First-principles data

amorphous Ga2O3 (a-Ga2O3), O atom (neighbours Ga at 1.86 Å (which has 4 O), Ga at 1.95 Å (5 O), Ga at 2.15 Å (5 O); 2.62 Å from the defect) at an O vacancy holding one H (charge 0; as H on metal; the missing O was bonded to 3 Ga; nearest metals Ga at 1.2 Å, Ga at 1.8 Å, Ga at 2.5 Å, Ga at 3.1 Å and Ga at 3.2 Å) by r2SCAN (remark: a learned potential made the glass; this form is never the stable one in HSE06) → s-orbital spin population in the atom's PAW sphere 0.006 electrons, atomic p spin population (PAW sphere) 0.073 electrons
amorphous In-Ga-Zn oxide (In:Ga:Zn = 1:3:2), Ga atom (neighbours O at 1.82, 1.85, 1.86 and 1.91 Å; nearest metal Zn at 3.13 Å; 4.74 Å from the defect) at an O vacancy holding one H (charge 0; as H on metal; the missing O was bonded to 2 In and 1 Ga; nearest metals In at 1.7 Å, In at 2.0 Å, Ga at 2.2 Å, Zn at 3.4 Å and Zn at 3.5 Å) by LAK on r2SCAN geometries (remark: a learned potential made the glass; this form is never the stable one in HSE06) → s-orbital spin population in the atom's PAW sphere 0.002 electrons, atomic p spin population (PAW sphere) 0.002 electrons, d-projected spin population within the atomic PAW sphere 0.001 electrons